According to RPBE, interstitial N at the (011) twin boundary in C54 TiSi2 (0.88 solute atoms per nm², with a the shortest axis and c the longest) (remark: not checked against measurements) has an E_seg at the most stable site vs. the same site type in bulk TiSi2 (negative if bound) of -0.27 eV.